Simulation summary

Cd2(SO4)(OH)2 (space group C2/c) by Boltzmann equation in r²SCAN => mean width of the phonons, as a share of their frequency, in r2SCAN at 300 K 8.7 %
KN5 (space group Pnma) by Boltzmann equation in r²SCAN => mean width of the phonons, as a share of their frequency, in r2SCAN at 300 K 76.9 %